Computed values

formula & space group & case & functional & remark & result & experimental value \\
\hline
cubic RbKBr$_2$ & Fm-3m, cubic & cell parameters taken from RbKCl$_2$ & revPBE0 & without LO-TO splitting & highest Γ-point phonon frequency 101 1/cm & - \\
monoclinic K$_2$CaPbO$_4$ & P2/m, monoclinic & - & SevenNet-l3i5 (machine-learned potential) & without LO-TO splitting & highest Γ-point phonon frequency 460 1/cm & - \\
cubic TaPtAl & F-43m, cubic & - & HSE & - & calculated direct band gap 0.904 eV & - \\
tetragonal HfRh$_2$Cu & P4/mmm, tetragonal & - & r²SCAN & - & DOS near E$_F$ (about ±0.2 eV) 0.835 states/eV per atom; average v$_F$ 3.053 10⁵ m/s; isotropically averaged Drude plasma energy 4.290 eV; in-plane Drude plasma frequency 4.537 eV; free-carrier plasma energy in the c direction 3.749 eV; mean ρ$_0$ × λ over crystal directions 11.10 10⁻¹⁶ Ω m² & - \\
tetragonal ZrV$_3$P$_2$ & I4mm, tetragonal & - & GGA-PBEsol & - & c$_{33}$ 339.7 GPa; c$_{44}$ 94.67 GPa; Poisson's ratio from the Hill-averaged bulk and shear moduli 0.346 & - \\
Ga4Al2PSb5 & P3m1 & - & r2SCAN0 & - & calculated energy gap 1.04 eV & - \\
IrPd2Al4 & Cmmm & - & HSE & - & DOS near E$_F$ (about ±0.2 eV) 0.254 states/eV per atom & - \\
tetragonal WTiGeSi$_3$ & P4/mmm, tetragonal & - & GGA-PBEsol & - & DOS near E$_F$ (about ±0.4 eV) 0.347 states/eV per atom; G$_{VRH}$ 139.1 GPa; E$_{VRH}$ 330.7 GPa; c$_{11}$ 287.0 GPa; c$_{12}$ 146.8 GPa; c$_{13}$ 92.22 GPa & - \\
orthorhombic Cu$_2$MnZrS$_4$ & Fmm2, orthorhombic & - & BEEF-vdW & - & net spin moment 0.00 μ_B/atom & - \\
rhombohedral SbP$_3$ & R32, rhombohedral & cell parameters taken from AsP$_3$ & r2SCAN+rVV10 & - & DOS near E$_F$ (about ±0.2 eV) 0.398 states/eV per atom; average v$_F$ 4.577 10⁵ m/s & - \\
Rb2Na2HgAs2 & R-3m & - & GGA-PBEsol & - & incompressibility 16 GPa & - \\
rhombohedral CsLi$_2$As & R-3m, rhombohedral & - & GW (G0W0 from r2SCAN) & - & calculated energy gap 1.57 eV & - \\
rhombohedral Zn$_3$In$_2$O$_6$ & R3m, rhombohedral & biaxially strained by +1.5% in the (0001) plane & DFT-LDA & - & strain energy per atom 5.070 meV atom⁻¹; half-trace of the in-plane stress tensor (compression negative) 4.222 GPa & - \\
tetragonal magnesium tin nitride & I4$_1$/amd, tetragonal & - & LAK & - & CBM effective mass 0.22 m₀ & - \\
Al4NP2As & P-4m2 & - & GFN1-xTB (tight binding) & - & incompressibility 73 GPa & - \\
monoclinic K$_2$SiF$_2$Cl$_4$ & C2/m, monoclinic & - & r²SCAN & doubtful & direction-averaged hole mass m$_h$ (harmonic mean) 1.466 m₀ & - \\
Sn6SSeTe4 & P3m1 & - & r2SCAN+rVV10 & without LO-TO splitting & highest Γ-point phonon frequency 192 1/cm & - \\
Pt3Cu2Ga & P2/m & - & HSEsol & - & DOS near E$_F$ (about ±0.4 eV) 0.250 states/eV per atom & - \\
tetragonal Ba$_2$SrSnO & P4/mmm, tetragonal & - & HSE & - & mean atomic volume 30.9 Å^3/atom & - \\
L12 Fe$_3$Ga & Pm-3m, cubic & - & LAK & - & net spin moment 1.94 μ_B/atom & - \\
orthorhombic CuC$_2$P$_3$ & Cmcm, orthorhombic & - & r2SCAN+D3(BJ) & - & wavenumber of the lowest-lying optical phonon at the Brillouin zone centre (negative if imaginary) -27.37 1/cm & - \\
rhombohedral La$_2$ZnPdO$_6$ & R-3, rhombohedral & - & PET-OMat-S (machine-learned potential) & - & incompressibility 145 GPa & - \\
monoclinic HfRuTi$_2$N$_2$ & Pm, monoclinic & - & r²SCAN & - & mean atomic volume 12.6 Å^3/atom & - \\
brookite (titania) & - & - & r²SCAN & - & static dielectric constant 61.5 & static permittivity = 80 (brookite, natural mineral sample) \\